DFT results

Formula; Symmetry; Theory; Hole mass (harmonic mean over directions) [m_e]
tetragonal Li4TiS4; #121; optB88-vdW; 1.796